Computed values

formula & symmetry & case & method & remark & substitution energy [eV] \\
\hline
GeCu$_2$O$_4$ & Fddd & Mo$_{Ge}$ defect, substituted fraction x = 1/4 & r2SCAN & doubtful & -0.7 \\